First-principles data

When the point defect Al_B (site 2 of 2) in LuCa4B3O10 (Cm) (on 1 of 6 sublattice sites) is calculated with HSE06 hybrid DFT, the substitution energy is 0.52 eV.

When the point defect Ta_Nb (site 2 of 2) in Mo3Nb2HfN6 (P312) (on 1 of 6 sublattice sites) is calculated with MS1 (remark: doubtful: it includes the strain energy of another functional's geometry), the substitution energy is 0.21 eV.

We ran SevenNet-l3i5 (machine-learned potential) on the point defect Te_S (site 5 of 5) in ordered Mg0.125Zn0.875S0.625Se0.375 (P3m1) (on 1 of 15 sublattice sites) and found that its substitution energy is 0.97 eV.

When the point defect S_Se (5-fold site) in AgYSrSe3 (Cmcm) (on 1 of 18 sublattice sites) is calculated with HSE06 hybrid DFT, the substitution energy is -0.11 eV.

When the point defect Ni_Pd (13-fold site) in Sn2CuPd6 (P42/mnm) (on 1 of 24 sublattice sites) is calculated with DFT (PBEsol), the substitution energy is 0.67 eV.

We ran PET-OMat-S (machine-learned potential) on the point defect Sn_Al in hexagonal AlCsF4 (on 1 of 6 sublattice sites) and found that its substitution energy is 5.97 eV.

When the point defect Hf_Zr (8-fold site) in AlCuNiZr (P-6m2) (on 1 of 8 sublattice sites) is calculated with r2SCAN+SOC, the substitution energy is 0.05 eV.

We ran BEEF-vdW on the point defect P_Sb in Na2FrSbS4 (I-42m) (on 1 of 4 sublattice sites) (remark: doubtful: it includes the strain energy of another functional's geometry) and found that its substitution energy is -0.57 eV.

We ran r2SCAN+D3(BJ) on I substituting for Te in AgHg2InTe4 (I-42m) (1 in 16) (remark: doubtful: it includes the strain energy of another functional's geometry) and found that its substitution energy is 0.02 eV.

We ran DFT-LDA on I substituting for Te (site 2 of 3) in Sc3SiTe2 (C2/m) (1 in 12) (remark: doubtful: it includes the strain energy of another functional's geometry) and found that its substitution energy is 0.32 eV.

We ran PET-OMat-S (machine-learned potential) on Sr substituting for La (site 1 of 3) in La5Y3S8 (R-3m) (1 in 10) and found that its substitution energy is 0.35 eV.

When B substituting for Zn in Rb2ZnPo2 (Ibam) (1 in 6) is calculated with HSE06 hybrid DFT (remark: doubtful: it includes the strain energy of another functional's geometry), the substitution energy is 4.05 eV.

When the point defect Ti_Nb (site 3 of 6) in Nb3S5 (P1) (on 1 of 12 sublattice sites) is calculated with GAM (remark: doubtful: it includes the strain energy of another functional's geometry), the substitution energy is -0.15 eV.

We ran r2SCAN meta-GGA on the point defect Sn_C in Si4CGe3 (P3m1) (on 1 of 4 sublattice sites) and found that its substitution energy is -2.60 eV.

When the point defect Na_Ba in SnBaO3 (Imma) (on 1 of 6 sublattice sites) is calculated with optB88-vdW (remark: doubtful: it includes the strain energy of another functional's geometry), the substitution energy is 5.36 eV.

When Si substituting for C in CdC2O4 (P21/c) (1 in 8) is calculated with r2SCAN meta-GGA, the substitution energy is -1.99 eV.